P [Amm2] / r2SCAN+SOC / VB spin splitting 0.00 meV / conduction-band spin splitting 0.00 meV
CaZrSb2 [R3m] / r2SCAN+rVV10 / real part of the dielectric function at 633 nm 5.5 / dielectric loss factor ε″ at 633 nm wavelength 7.4
Y$_{2}$GeP [Cmcm] / DFT-r2SCAN / Y 4d partial density of states at the Fermi level per eV per Y atom 0.44 / Ge 4s partial density of states at the Fermi level per eV per Ge atom 0.004 / Ge 4p partial density of states at the Fermi level per eV per Ge atom 0.28 / P 3p partial density of states at the Fermi level per eV per P atom 0.053
CmAg$_{5}$ [F-43m] / DFT-r2SCAN / Bader partial charge averaged over Cm sites 1.47 e / avg. Bader charge (Ag) -0.29 e
ZnSnP$_{2}$ [P-4m2] / DFT-r2SCAN / bulk modulus B$_{0}$ 74 GPa [observed: ZnSnP2 (chalcopyrite, I-42d): bulk modulus 69.4 GPa (298 K)]
B2 ScCo / DFT-r2SCAN / ħω_p 3.52 eV / r.m.s. Fermi speed 5.12 ×10⁵ m/s / product of electrical resistivity ρ and carrier mean free path λ 20.7 ×10⁻¹⁶ Ω m²
YHf$_{5}$ [P-62m] / DFT-r2SCAN / bulk modulus B$_{0}$ 93 GPa
CaAu2Zn2In [P-3m1] / DFT-r2SCAN / formation enthalpy -0.47 eV atom⁻¹
Pd$_{4}$PtCu$_{3}$ [Pmma] / DFT-r2SCAN / number of electrons in occupied 4d states per Pd atom 9.4 / occupied Pd 4d band centre relative to E$_{F}$ -2.69 eV / number of electrons in occupied 5d states per Pt atom 9.0 / occupied Pt 5d band centre relative to E$_{F}$ -3.12 eV / number of electrons in occupied 3d states per Cu atom 9.8 / occupied Cu 3d band centre relative to E$_{F}$ -2.05 eV
CsCdScO3 [Cmcm] / DFT-r2SCAN / electron DOS effective mass 0.48 m₀ / effective density of states for electrons at room temperature 8.3e+18 per cm³ / E$_{CB2}$ − E$_{CB1}$ 1.92 eV / valence-band hole effective mass 1.6 m₀ / m$_{dh}$* 5.0 m₀ / effective density of states in the valence band at room temperature 2.8e+20 per cm³
Ba2CaMg9 [R-3m] / DFT-r2SCAN / NN Mg–Mg separation 3.07 Å / Ca–Mg nearest-neighbor distance 3.68 Å / Ba–Mg nearest-neighbor distance 3.75 Å
CaTi(SO$_{4}$)$_{3}$ [R3c] / DFT-r2SCAN / elastic tensor component C$_{11}$ 89.3 GPa / elastic tensor component C$_{12}$ 32.7 GPa / elastic tensor component C$_{13}$ 65.1 GPa / elastic tensor component C$_{33}$ 88.7 GPa / elastic tensor component C$_{44}$ 52.7 GPa / elastic tensor component C$_{14}$ -20.3 GPa
Sc$_{4}$Ni$_{2}$RuGa [R-3m] / DFT-r2SCAN / absorptive part ε$_{2}$ of the interband dielectric function averaged from 800 to 2500 nm 34
NiSnAs [P2$_{1}$/c] / DFT-r2SCAN / imaginary dielectric function ε$_{2}$ (interband only) at 0.5 eV 32 / imaginary dielectric function ε$_{2}$ (interband only) at 0.75 eV 39 / imaginary dielectric function ε$_{2}$ (interband only) at 1 eV 32 / imaginary dielectric function ε$_{2}$ (interband only) at 1.25 eV 34 / imaginary dielectric function ε$_{2}$ (interband only) at 1.5 eV 38 / imaginary dielectric function ε$_{2}$ (interband only) at 2 eV 34
TiNb$_{4}$Mn$_{5}$ [P4/mmm] / DFT-r2SCAN / avg. Bader charge (Ti) 1.22 e / avg. Bader charge (Nb) 0.70 e / avg. Bader charge (Mn) -0.81 e
TaRuPt$_{2}$ [P4/mmm], Mössbauer hyperfine parameters of 99Ru / DFT-r2SCAN / Ru Mössbauer isomer shift with respect to ruthenium metal -0.29 mm/s / Ru quadrupole coupling constant -0.21 mm/s / electric field gradient V$_{zz}$ at Ru -2.74 ×10²¹ V/m² / η$_{Q}$(Ru) 0.00
LaWO$_{4}$F [C2/m] / DFT-r2SCAN / band-gap shift per unit pressure -3.3 meV/GPa / theoretical hydrostatic deformation potential of the gap (dE_g/dlnV) 0.21 eV / K 63.4 GPa
Ta$_{6}$SnSb [Pm-3] / DFT-r2SCAN / number of electrons in occupied 5s states per Sb atom 1.4 / occupied Sb 5s band centre relative to E$_{F}$ -10.94 eV / number of electrons in occupied 5p states per Sb atom 3.4 / occupied Sb 5p band centre relative to E$_{F}$ -4.56 eV
Y$_{2}$Pd$_{2}$Cu$_{3}$ [C2/m] / DFT-r2SCAN / resistivity–mean free path product along the worst axis 24.2 ×10⁻¹⁶ Ω m²
ZrMnNiAl$_{5}$ [I4mm] / DFT-r2SCAN / Ni–Al nearest-neighbor distance 2.46 Å / Mn–Al nearest-neighbor distance 2.50 Å / Zr–Al nearest-neighbor distance 2.84 Å
monoclinic CuTaTe₂ [P2₁/m, no. 11] / DFT-r2SCAN / optical absorption per unit volume of a small spherical particle in water between 400 and 700 nm 7.7 μm²/μm³ / optical absorption per unit volume of a small spherical particle in water between 700 and 1350 nm 4.0 μm²/μm³
CuAlBr3Cl [P1] / r2SCAN+rVV10 shifted to the HSE06 gap / refractive index at 589 nm at 23° to the c axis 1.84 / refractive index at 589 nm for light polarized at 42° to b 1.86 / refractive index at 589 nm in a direction 56° from the a axis 1.87
Cd$_{2}$Sn$_{2}$Sb$_{3}$P [C2] / r2SCAN+rVV10 / bulk modulus B$_{0}$ 49 GPa
Sr$_{3}$GaN$_{3}$ [R3m] / DFT-HSE06 / theoretical energy band gap 1.93 eV